First-principles data

DFT-r2SCAN run on W2SrBaO8 (No. 82) (remark: doubtful) finished: effective mass of electrons = 2.09 m_e
DFT (LDA) run on VHfS2Se2, neutral selenium-site vacancy in a sheet, 36-atom supercell, elemental reference states (remark: doubtful: it includes the strain energy of another functional's geometry) finished: defect formation energy = 1.09 eV
r2SCAN-L run on RbO8 (C2/m) (remark: doubtful: the average over energy may be far from the value at the Fermi level itself, and can even change the other way) finished: density of electronic states g(E) within roughly 0.4 eV on either side of the Fermi level = 0.429 states/eV per atom
DFT-r2SCAN run on pyrochlore In2Ge2O7, rhenium incorporated on the germanium sublattice, substituted fraction x = 1/8 (remark: doubtful: differences from other cells or methods may come from unequal k-meshes, smearings or other settings) finished: largest local spin magnetic moment μ_spin = 1.642 Bohr magnetons
DFT-PBEsol run on HgLi4Hf (No. 12) finished: S-wave velocity of the polycrystalline material = 1.453 km/s, θ_D from elastic constants = 184.5 K
DFT-HSE06 run on In2SrP2 (No. 166), (11-20) surface, t_film = 4.1 Å finished: CBM depth below vacuum = 2.41 eV
DFT-r2SCAN run on CrCuAl2 (P4/mmm) finished: lattice parameter a = 4.090 Å, lattice parameter c = 3.206 Å
DFT (LDA) run on ZnAg8Au2 (No. 12), (001) surface, t_film = 12.3 Å finished: work function Φ = 4.60 eV
DFT-HSE06 run on Al4SrBaO8 (No. 44), hydrogen incorporated on the oxygen sublattice (site 2 of 3), x_H = 12.5% finished: calculated maximum gap around the Fermi energy = 4.573 eV, calculated ε(lowest unoccupied) − ε(highest occupied) = 0.000 eV
MACE-MPA-0 (machine-learned potential) run on PtVHf2 (No. 123) finished: average volume per atom = 18.1 A^3/atom
LDA+SOC run on PtCoW (No. 44), (010) surface, t_film = 9.2 Å finished: magnetic moment = 0.19 μB per atom
DFT-r2SCAN run on Pt8Ge (No. 139), (100) surface, t_film = 12.4 Å finished: density of electronic states g(E) within roughly 0.2 eV on either side of the Fermi level = 0.961 states/eV per atom
PET-OMAD-S (machine-learned potential) run on CuV5 (No. 10) finished: average volume per atom = 12.7 A^3/atom
r2SCAN+SOC run on CoFeZr4 (No. 97), hafnium incorporated on the zirconium sublattice, substituted fraction x = 1/16 finished: density of electronic states g(E) within roughly 0.4 eV on either side of the Fermi level = 0.929 states/eV per atom
DFT-r2SCAN run on CoCdC2O6 (No. 148), neutral cadmium-on-cobalt antisite defect, 40-atom supercell, elemental reference states finished: defect formation energy = -0.26 eV
DFT-HSE06 run on Al2C (P63/mmc), (11-20) surface, 9.3 Å film finished: calculated smallest direct gap = 0.533 eV
HISS run on In3Ga3SeTe5 (Cm), sheet, 2 layers finished: calculated bandgap = 2.08 eV
rMS-RPBEl run on HfKO3 (No. 15), (001) surface, t_film = 8.3 Å finished: ionization potential = 5.10 eV
DFT-r2SCAN run on IrO2 (No. 205), cobalt incorporated on the iridium sublattice, substituted fraction x = 1/16 finished: energy of substitution = -0.59 eV
DFT-PBEsol run on InAl2Ga3Sb3As3 (No. 1) finished: E_form = -0.18 eV per atom
DFT-PBEsol run on BeSiSb2 (No. 122), (110) surface, t_film = 12.3 Å (remark: doubtful) finished: work function Φ = 4.68 eV
DFT-r2SCAN run on Cr3B2 (No. 127), neutral chromium-on-boron antisite defect, 30-atom host supercell finished: greatest distance moved by any host atom = 0.152 Å
GFN1-xTB (tight binding) run on Ge5Si5C2 (P1), P substituting for Si (site 5 of 5), 1 in 10 finished: density of electronic states g(E) within roughly 0.4 eV on either side of the Fermi level = 0.305 states/eV per atom
MACE-MPA-0 (machine-learned potential) run on La5Ca (No. 123) finished: lowest optical-branch frequency at the BZ center (negative for an imaginary mode) = 37.10 cm^-1
rev-vdW-DF2 run on SnAg2Te3 (No. 43), lead incorporated on the silver sublattice (site 1 of 3), substituted fraction x = 1/8 finished: calculated ε(lowest unoccupied) − ε(highest occupied) = 0.000 eV
DFT-r2SCAN run on Mo2WTaN4 (No. 5), neutral tungsten-on-molybdenum antisite defect (site 2 of 2), 24-atom supercell, elemental reference states finished: defect formation energy = 0.46 eV
vdW-DF run on Ba2CN2Br2 (No. 12), neutral barium-site vacancy, 28-atom host supercell finished: net spin magnetic moment per cell = 2 Bohr magnetons, largest local spin magnetic moment μ_spin = 0.401 Bohr magnetons
optB86b-vdW run on Zr6CoAs2 (P31m), neutral B interstitial, 27-atom cell finished: density of electronic states g(E) within roughly 0.4 eV on either side of the Fermi level = 0.745 states/eV per atom
DFT-r2SCAN run on Cu3Sr2O5 (No. 65) finished: density of electronic states g(E) within roughly 0.2 eV on either side of the Fermi level = 0.311 states/eV per atom
MS-B86bl run on Ru3Nb (No. 139), iridium incorporated on the ruthenium sublattice (site 2 of 2), substituted fraction x = 1/24 (remark: doubtful: it includes the strain energy of another functional's geometry) finished: energy of substitution = -0.82 eV
DFT-PBEsol run on Co8MoNb2Ta (No. 115), vanadium incorporated on the niobium sublattice, substituted fraction x = 1/4 finished: lattice parameter a = 4.661 Å, lattice parameter c = 6.595 Å, ⟨d_NN⟩ (dopant site, 16-fold coordination) = 2.733 Å, volume change per atom = -1.097 %
DFT-HSE06 run on Li4BaAs2 (R-3m), Si substituting for As, 1 in 14 finished: calculated maximum gap around the Fermi energy = 0.732 eV, calculated ε(lowest unoccupied) − ε(highest occupied) = 0.000 eV, net spin magnetic moment per cell = 1 Bohr magnetons, largest local spin magnetic moment μ_spin = 0.286 Bohr magnetons